When the (110) facet of L12 ZrRh3 [Pm-3m] (top layer a half layer of Rh, then ZrRh) is calculated with r2SCAN meta-GGA, the work function Φ is 4.2 eV.

We ran r2SCAN meta-GGA on the (10-10) facet of hexagonal ZrO [P-62m] (top layer O, then Zr) and found that its work function Φ is 3.4 eV.

We ran r2SCAN meta-GGA on the (10-10) facet of TaNb2B6 [P6/mmm] (top layer a half layer of TaNb2, then 3 B) and found that its work function Φ is 3.6 eV.

When the (104) facet of Ir4Ge5 [P-4c2] (top layer Ge, then Ge and Ge) is calculated with r2SCAN meta-GGA, the work function Φ is 4.8 eV.

When the (11-20) surface of Rh3Se8 [R-3] (ending in half a plane of RhSe2 over Se) is calculated with r2SCAN meta-GGA, the work function Φ is 5.2 eV.

When the (101) surface of HoNi2Ge2 [I4/mmm] (ending in half a plane of Ho over Ni) is calculated with r2SCAN meta-GGA, the work function Φ is 3.6 eV.

When the (010) facet of Zr3NiIr2GaAl2 [Amm2] (top layer Al, then ZrNiGa) is calculated with r2SCAN meta-GGA, the work function Φ is 4.1 eV.

When the (100) surface of CuSnIrS4 [Imma] (ending in Sn over S) is calculated with r2SCAN meta-GGA, the work function Φ is 4.6 eV.